Computed values

r2SCAN run on Ba3YWAs5 in C2/c finished: total magnetic moment per atom = 0.00 μ_B/atom
r²SCAN+rVV10 run on IrHfSiTe6 in No. 10 finished: density ρ = 7.18 g/cm3, signed distance to the hull of all other phases (positive above) = 50 meV/atom, crystal binding energy relative to isolated atoms = 4.26 eV per atom, DOS at EF = 0.19 per eV per atom
r²SCAN+rVV10 run on 1T'''-molybdenum disulphide finished: total magnetic moment per atom = 0.00 μ_B/atom
r²SCAN+rVV10 run on V2MgSe3 in No. 193 finished: largest atom-resolved magnetic moment = 2.42 μ_B, net magnetization = 0.00 T, magnetic energy difference ΔE = E_other − EFM (lowest-energy other order) = -196 meV per magnetic atom
diffusion Monte Carlo on cohesion (with LDA's fixed nodes, against r²SCAN+rVV10) run on SeI2O6 in C2/c finished: DMC correction to the cohesive energy = -0.27 eV per atom
r2SCAN run on BaTi2Se5 in P21/m finished: enthalpy of formation = -1.58 eV per atom
r2SCAN run on Au4Cu3Ni2 in No. 139 (remark: the magnetic order is undecided) finished: largest atom-resolved magnetic moment = 0.74 μ_B, net magnetization = 0.12 T, absolute DOS spin polarization at EF = 42 %, magnetic energy difference ΔE = E_other − EFM (lowest-energy other order) = 3 meV per magnetic atom
r2SCAN run on RhCoMnSi in No. 216 finished: largest atom-resolved magnetic moment = 3.46 μ_B, net magnetization = 1.20 T, absolute DOS spin polarization at EF = 96 %, magnetic energy difference ΔE = E_other − EFM (lowest-energy other order) = 203 meV per magnetic atom